HSE06 run on vacant O site near the boundary between non-crystalline Al₂O₃ and non-crystalline In₃GaZn₂O₈, 2.6 Å from interface 1 in a-In₃GaZn₂O₈, coordinated by 3 In and 1 Zn (remark: one site in one model; the glass itself may hold the carrier; the defect moves or rebonds away from this site; a lower structure may be missing; this method missed its lab check; includes rebonding) finished: mass-weighted distortion ΔQ (+2/0) = 21.4 amu^½ Å
r2SCAN run on rutile GeO₂ [P4₂/mnm], Ni dopant on a Ge site, ground-state structure at each charge state q (remark: not checked against measurements) finished: minimum principal component of the elastic dipole tensor for q = 0 (positive = expansive) = -3.5 eV, intermediate principal elastic dipole component, charge 0 (sign convention: positive = expansive) = -2.1 eV, largest principal value of the elastic dipole tensor in charge state 0 (positive for lattice expansion) = -2.1 eV
transition-state theory on RPBE//r²SCAN+rVV10 run on α-cristobalite SiO2(101) with 4.9 single silanols per nm², reaction O-GaEt2* + H2O + H2O → O-GaEt(OH)* + C2H6 + H2O (co-reactant's ligand exchange; following O-H* + GaEt3 → O-GaEt2* + C2H6; the grafted Ga is bonded to one O and one OH of the surface), 1.63 nm² cell (remark: r2SCAN+rVV10 missed its lab check on barriers) finished: log₁₀ of the first-order rate constant for reaction from the adsorbed state, in s⁻¹, at 100 °C = -0.3, log₁₀ of the first-order rate constant for reaction from the adsorbed state, in s⁻¹, at 200 °C = 2.4, log₁₀ of the first-order rate constant for reaction from the adsorbed state, in s⁻¹, at 300 °C = 4.1, log₁₀ of the first-order rate constant for reaction from the adsorbed state, in s⁻¹, at 400 °C = 5.3
ωB97X-D3(BJ) run on gaseous SiHMeCl⁺, singlet, cation of: chlorohydrido(methyl)silicon finished: zero-point energy = 1.265 eV, min. harmonic vib. freq. = 47 1/cm, highest normal-mode frequency (harmonic) = 3178 1/cm
ωB97M-V/SMD//B3LYP-D4 run on third transition state in the aqueous cleavage of the Si-O bond of SiF2-O in the ring SiF2O(SiH2O)2 (a cluster model of strained SiO2) by F⁻, 3 further explicit waters, etchant at 1 mol/L, associative path; at this point: Si-O breaks and 3 H transfers finished: Wiberg bond order between the central Si and the leaving O = 0.45, IAO charge on the central Si atom = 1.91 e, IAO partial charge of the leaving oxygen atom = -0.99 e
r²SCAN+rVV10 run on Cl adsorbed on clean Mo(100), coverage 1.3 nm⁻², surface area of 0.79 nm² per cell (remark: a rebuilt layer, which a real surface needn't reach; r2SCAN+rVV10's magnetism here may be an artefact) finished: N_broken (back bonds, per cell) = 2
r²SCAN ΔSCF on r²SCAN+rVV10 geometries run on Ir(111)-(2×2) with 0.25 ML of O in fcc sites, C atom (bonded to 3 H and Si; C-Si 1.91 Å) of intact adsorbed SiMe3(NHSiMe3), adsorbed at a surface density of 0.98 × 10¹⁴ per cm² (remark: its lab check passed, but had no case like this) finished: C 1s core-level binding energy (CLBE, Fermi-level reference, aligned to one measured peak) = 282.97 eV
r²SCAN with semicore states run on amorphous InGaO_x (In/Ga = 2/1), Ga atom (bonded to 4 O at 1.83 to 1.93 Å), no defects, quench #2 (remark: such values missed their lab check; a learned potential made the glass; the sign means little, as η is near 1) finished: ⁷¹Ga quadrupole coupling C_Q (eQV_zz/h) = -17.9 MHz
RPBE-D3//r²SCAN+rVV10 run on HfCp(NMe2)3 adsorbed on bare bixbyite In2O3(111), molecularly adsorbed at 0.56 per nm² (remark: not checked against measurements) finished: E_ads (negative for stable adsorption) = -1.81 eV
PBEsol ΔSCF on r²SCAN geometries run on wurtzite ZnO [P63mc], Al on Zn's site next to a vacancy of Zn, charge -1, atom: O with 1 Al at 1.73 Å and 2 Zn at 1.93 to 1.94 Å, 1.7 Å from the defect (remark: such values missed their lab check) finished: E_B(O 1s) − E_B(O 1s, perfect crystal) = -0.64 eV
r2SCAN run on As vacancy near the interface of Al₂O₃ on cation-terminated In₀.₅Ga₀.₅As(001), within the In₀.₅Ga₀.₅As layer, 7.9 Å from its lower (001) face (cation-terminated) adjoining Al₂O₃ at interface 2, first shell 2 Ga + 2 In (remark: one site in one model; one charge is only metastable; the defect moves or rebonds away from this site; not converged with the cell's size; the same calculation in HSE06 missed its lab check) finished: thermodynamic charge-state transition energy (-1/-3) from the valence band top of In₀.₅Ga₀.₅As = 0.79 eV
scalar-relativistic Hartree-Fock run on two-atom system of uncharged P and Hf in free space, ΔE = E_pair − ΣE_atom, lowest electronic state identified (remark: not checked against measurements) finished: E_int at R = 0.6 Å = 830.1 eV, E_int at R = 0.7 Å = 489.9 eV, E_int at R = 0.8 Å = 306.6 eV